Ga2GeNi3 in No. 187 was studied in DFT (r2SCAN), where its density equals 7.77 g/cm³, its energy above competing phases equals -13 meV/atom, its cohesive energy equals 4.29 eV/atom and its states at Fermi level equals 0.50 per eV per atom.

Al2MoTe4 in No. 148 was studied in r2SCAN+rVV10, where its formation energy equals -0.3 eV/atom.

Within r2SCAN+rVV10, BiW in No. 156 is found to have a magnetic moment of 0.0 μB/atom.

Within DFT (r2SCAN), Cu6NiSn in No. 11 is found to have a formation energy of 0.0 eV/atom.

Within DFT (r2SCAN), Mn7W2N9 in P21 is found to have a largest atomic moment of 3.74 μB, a magnetisation of 0.00 T and a lead of parallel spins over the best other order of -263.2 meV per magnetic atom.

Within r2SCAN+rVV10, zinc-blende MgS is found to have a calculated band gap of 4.1 eV.

O7Ta2Zr in No. 8 was studied in r2SCAN+rVV10, where its density equals 6.66 g/cm³, its energy above competing phases equals 63 meV/atom and its cohesive energy equals 7.53 eV/atom.

Within PET-MAD, harmonic, on a structure that the potential relaxed and DFT didn't, Cu3O3Y in No. 13 is found to have a lowest optical phonon at Γ (negative if imaginary) by a learned potential of 11 cm⁻¹, a highest phonon at Γ without the LO shift by a learned potential of 728 cm⁻¹, a lowest phonon among the waves that double the cell (negative if imaginary) by a learned potential of 5 cm⁻¹, a most imaginary phonon (negative, or 0 if there is none) by a learned potential of 0 cm⁻¹, a top of the phonon spectrum by a learned potential of 728 cm⁻¹ and a mean phonon frequency by a learned potential of 288 cm⁻¹.

Within DFT (r2SCAN), CoNi7 in Im-3m is found to have a volume of 11 Å³/atom.

V6WY in No. 129 was studied in DFT (r2SCAN), where its density equals 7.51 g/cm³, its energy above competing phases equals 147 meV/atom, its cohesive energy equals 4.90 eV/atom and its states at Fermi level equals 1.09 per eV per atom.

beta-O2Se in No. 26 was studied in hybrid DFT (HSE06), where its calculated band gap equals 5.2 eV.

O5SiSnZn in No. 2 was studied in r2SCAN+rVV10, where its formation energy equals -2.2 eV/atom.

Within DFT (r2SCAN), C3CrMo3 in No. 194 is found to have a volume of 11 Å³/atom.

the Mn3TiVZr(10-10) surface in No. 164 was studied in DFT (r2SCAN), where its work function equals 3.9 eV.

Within DFT (r2SCAN), AuS2Tl in No. 63 is found to have a volume of 29 Å³/atom.

Within DFT (r2SCAN), AlB8Zr3 in No. 191 is found to have a shear modulus of 200 GPa and a Young's modulus of 465 GPa.

La3N4Zr in No. 2 was studied in DFT (r2SCAN), where its density equals 6.93 g/cm³, its energy above competing phases equals 32 meV/atom, its cohesive energy equals 6.19 eV/atom and its states at Fermi level equals 0.22 per eV per atom.

Within DFT (r2SCAN), BeMn3Nb3PSi in No. 174 is found to have a volume of 14 Å³/atom.

BaRh2SiS6 in Cc was studied in DFT (r2SCAN), where its density equals 4.04 g/cm³, its energy above competing phases equals 33 meV/atom and its cohesive energy equals 4.60 eV/atom.

Within hybrid DFT (HSE06), CuO4Y2 in No. 64 is found to have a formation energy of -2.8 eV/atom.

Within DFT (r2SCAN), Lu3O4 in No. 2 is found to have an energy above competing phases of 45 meV/atom.

CMn2V in No. 62 (double counting: fixed, bands: r2scan, kelvin: 600) was studied in r2SCAN+DMFT at 600 K with a fixed double counting, where its magnetic ions' share of the states at the poorer edge of the gap by DMFT, taken as 0 if there is no gap or a wide band sets it equals 0.00 %.

GeO6RuSi in No. 1 was studied in DFT (r2SCAN), where its magnetic moment equals 0.0 μB/atom.

Mg4O5Sr in No. 59 (spin-unpolarized) was studied in DFT (r2SCAN), where its calculated band gap equals 4.0 eV.

Within DFT (r2SCAN), full-Heusler Fe2SiTi is found to have a magnetic moment of 0.0 μB/atom.

NbO7V2 in No. 205 was studied in r2SCAN+DMFT at 600 K, paramagnetic, where its mass enhancement by DMFT equals 1.35, its instantaneous local moment by DMFT equals 1.48 μB, its lasting local moment by DMFT equals 0.26 μB and its paramagnet's gap by DMFT equals 0.0 eV.

Within DFT (r2SCAN), Ga3NO2 in No. 64 is found to have a density of 5.41 g/cm³ and a cohesive energy of 4.51 eV/atom.

Within r2SCAN+rVV10, Ta2SiO7 in C2 is found to have a density of 6.89 g/cm³ and an energy above competing phases of 13 meV/atom.

AlMgN4NbW in No. 156 was studied in DFT (r2SCAN), where its volume equals 10 Å³/atom.

As2Cs2Si in No. 72 was studied in DFT (r2SCAN), where its formation energy equals -0.6 eV/atom.

Within DFT (r2SCAN), Ni2P in P-62m is found to have a formation energy of -0.5 eV/atom. As measured, it has a formation enthalpy of -44 kcal/mol (298 K).

Within DFT (PBEsol), Al2Mn6Si2Ti3 in No. 166 is found to have a formation energy of -0.4 eV/atom.